## InScO3 [R-3]
MACE-MPA-0 (machine-learned potential) results
G_VRH: 70.43 GPa
polycrystalline Young's modulus (Hill): 184.5 GPa
elastic stiffness constant C11: 273.5 GPa
elastic stiffness constant C12: 134.7 GPa
elastic stiffness constant C13: 104.6 GPa
elastic stiffness constant C33: 232.8 GPa

## cesium silver scandium chloride (Cs2AgScCl6) [P4/mmm]
SevenNet-0 (machine-learned potential) results
G_VRH: 9.65 GPa
polycrystalline Young's modulus (Hill): 24.91 GPa
elastic stiffness constant C11: 49.63 GPa
elastic stiffness constant C12: 20.13 GPa
elastic stiffness constant C13: 10.80 GPa
elastic stiffness constant C33: 19.78 GPa